DFT results

When Ag1 Au1 In1 Sn1 (space group P42/mmc, no. 131) is calculated with r2SCAN, the volume is 21 Å³ per atom.
When Br2 Dy1 H1 (space group P63/mmc, no. 194) is calculated with rVV10, the volume is 22 Å³ per atom.